PET-OMat-S (machine-learned potential) gives Ti4VIr3 in I4/mmm an elastic constant C44 of 80.11 GPa, a Poisson's ratio (Hill average) of 0.322, a longitudinal speed of sound in a polycrystal of 5.193 km/s, a transverse speed of sound in a polycrystal of 2.663 km/s and an elastic Debye temperature of 361.0 K.